HSE06 gives BaPbSr₂Hf₄O₁₂ [I4/mmm, No. 139] a calculated band gap of 4.69 eV.

LDA gives a (100) slab of Ru₅Si₃ [Pbam, No. 55] (film 7.8 angstroms in thickness) a calculated band gap of 0.00 eV.